Calculated properties

Au at the Σ3 (111)[1-10] symmetric tilt grain boundary in bcc Mo, one solute atom per 0.69 nm² | r²SCAN (remark: this method missed its lab check) | solute segregation energy to the lowest-energy site from a substitutional site in bulk Mo (negative if bound) -1.55 eV